First-principles data

Ti$_3$Cr$_2$N$_5$ [Immm] by r²SCAN -> electronic DOS in a window of about ±0.2 eV centered on the Fermi energy 0.341 states/eV per atom, spin polarization P close to the Fermi level -12.80 %, maximum local spin moment 2.635 Bohr magnetons
La$_5$Ag$_4$Sn [P4/mmm] by r²SCAN+SOC -> electronic DOS in a window of about ±0.2 eV centered on the Fermi energy 0.896 states/eV per atom
Ti$_2$RuSi$_2$ [P4/mbm], (100)-oriented surface, 12.3 Å thick by r²SCAN -> electronic DOS in a window of about ±0.2 eV centered on the Fermi energy 0.635 states/eV per atom
Pt$_2$Al$_3$ [P-3m1], (11-20)-oriented surface, 8.4 Å thick by r²SCAN -> electronic DOS in a window of about ±0.2 eV centered on the Fermi energy 0.259 states/eV per atom
ZrTi$_3$Ge$_2$ [I4mm], (100)-oriented surface, 7.4 Å thick by r²SCAN+SOC -> electronic DOS in a window of about ±0.2 eV centered on the Fermi energy 1.321 states/eV per atom
In8Sn3 [C2/m], (100) surface, 15.3 Å film by GAM (remark: doubtful: the cells may differ in a second way, such as a distortion that only some of them made, so their differences needn't come from the stated change) -> electronic DOS in a window of about ±0.2 eV centered on the Fermi energy 0.424 states/eV per atom
CaAuAl [P-62m] by GGA-PBEsol -> electronic DOS in a window of about ±0.2 eV centered on the Fermi energy 0.544 states/eV per atom, VRH shear modulus G 33.65 GPa, VRH Young's modulus 87.54 GPa, second-order elastic constant C$_{11}$ 107.5 GPa, second-order elastic constant C$_{12}$ 51.80 GPa, second-order elastic constant C$_{13}$ 54.99 GPa
SrPdZnGa$_2$ [I-4m2], (100)-oriented surface, 4.4 Å thick by r²SCAN -> electronic DOS in a window of about ±0.2 eV centered on the Fermi energy 0.548 states/eV per atom
Co$_4$AgAl$_5$ [P4/mmm], (110)-oriented surface, 4.0 Å thick by HSE -> electronic DOS in a window of about ±0.2 eV centered on the Fermi energy 0.385 states/eV per atom
Y$_3$Ru$_2$In [P4/mmm], (101)-oriented surface, 9.8 Å thick by EV93 -> electronic DOS in a window of about ±0.2 eV centered on the Fermi energy 0.605 states/eV per atom
IrRh$_2$Zn [I-4m2], (100)-oriented surface, 3.8 Å thick by TM -> electronic DOS in a window of about ±0.2 eV centered on the Fermi energy 1.146 states/eV per atom
Zr6ZnSb2 [P-62m] by HSE -> electronic DOS in a window of about ±0.2 eV centered on the Fermi energy 0.383 states/eV per atom
Sr$_2$N$_2$F [C2/c], (010)-oriented surface, 6.3 Å thick by r²SCAN -> electronic DOS in a window of about ±0.2 eV centered on the Fermi energy 0.558 states/eV per atom
Nb$_5$Au [Cmmm], (100)-oriented surface, 4.6 Å thick by r²SCAN -> electronic DOS in a window of about ±0.2 eV centered on the Fermi energy 1.111 states/eV per atom
Zr$_2$NbCN$_2$ [P-3m1], (11-20)-oriented surface, 9.6 Å thick by SOGGA -> electronic DOS in a window of about ±0.2 eV centered on the Fermi energy 0.332 states/eV per atom
Fe$_4$CoSi [P4/mmm], (101)-oriented surface, 10.6 Å thick by GGA-PBEsol -> electronic DOS in a window of about ±0.2 eV centered on the Fermi energy 0.708 states/eV per atom, spin polarization P close to the Fermi level -21.18 %, maximum local spin moment 2.950 Bohr magnetons
Pd$_7$Al$_3$ [C2/m], (110)-oriented surface, 11.6 Å thick by HSE -> electronic DOS in a window of about ±0.2 eV centered on the Fermi energy 0.248 states/eV per atom
Sc2ZrO [P63/mmc], (11-20) surface, 6.3 Å film by GGA-PBEsol -> electronic DOS in a window of about ±0.2 eV centered on the Fermi energy 0.997 states/eV per atom
BaRh2In [R-3m], (10-10) surface, 5.3 Å film by r²SCAN -> electronic DOS in a window of about ±0.2 eV centered on the Fermi energy 0.690 states/eV per atom
CrIr$_5$, (10-10) slab, thickness ≈ 12 Å, indexed as {11-20} in the underlying hexagonal cell, Rh substituted for the outermost Ir by HSE -> electronic DOS in a window of about ±0.2 eV centered on the Fermi energy 0.662 states/eV per atom
Ti5In2Bi [I4/mmm], (100) surface, 4.2 Å film by r²SCAN -> electronic DOS in a window of about ±0.2 eV centered on the Fermi energy 1.025 states/eV per atom
ZrNiCuAl [P-6m2], (11-20) surface, 8.3 Å film by HSE -> electronic DOS in a window of about ±0.2 eV centered on the Fermi energy 0.599 states/eV per atom
Hf6GaP2 [P-62m], (10-10) surface, 18.5 Å film by r²SCAN+SOC -> electronic DOS in a window of about ±0.2 eV centered on the Fermi energy 0.590 states/eV per atom
AgAl [C2/m], (100)-oriented surface, 12.2 Å thick by HSEsol -> electronic DOS in a window of about ±0.2 eV centered on the Fermi energy 0.312 states/eV per atom
Ti$_2$Sn$_3$SSe$_9$ [Cm], atomically thin sheet, 2L by SG4 -> electronic DOS in a window of about ±0.2 eV centered on the Fermi energy 0.242 states/eV per atom
Hf$_2$ZrN$_2$ [R3m], (11-20)-oriented surface, 6.4 Å thick by HSE12s -> electronic DOS in a window of about ±0.2 eV centered on the Fermi energy 0.642 states/eV per atom
Pt$_6$Ni$_5$Al [C2/m], (100)-oriented surface, 19.4 Å thick by HSE12 -> electronic DOS in a window of about ±0.2 eV centered on the Fermi energy 0.200 states/eV per atom, spin polarization P close to the Fermi level 0.21 %, maximum local spin moment 1.469 Bohr magnetons
EuAuAs [P6$_3$/mmc], (11-20)-oriented surface, 4.4 Å thick by r²SCAN -> electronic DOS in a window of about ±0.2 eV centered on the Fermi energy 1.464 states/eV per atom, spin polarization P close to the Fermi level 98.80 %, maximum local spin moment 6.875 Bohr magnetons
SrPdNiSb$_2$ [P4/nmm], (100)-oriented surface, 4.5 Å thick by GGA-PBEsol -> electronic DOS in a window of about ±0.2 eV centered on the Fermi energy 0.693 states/eV per atom
In4SbTe3 [I4/mmm], (100) surface, 9.2 Å film by DFT-LDA (remark: doubtful) -> electronic DOS in a window of about ±0.2 eV centered on the Fermi energy 0.412 states/eV per atom
BaPd$_2$Ga [P6$_3$/mmc], (10-10)-oriented surface, 3.8 Å thick by r²SCAN+SOC -> electronic DOS in a window of about ±0.2 eV centered on the Fermi energy 0.568 states/eV per atom
FeCo$_3$ [I4/mmm], (100)-oriented surface, 5.2 Å thick by GGA-PBEsol -> electronic DOS in a window of about ±0.2 eV centered on the Fermi energy 1.191 states/eV per atom, spin polarization P close to the Fermi level -70.37 %, maximum local spin moment 2.885 Bohr magnetons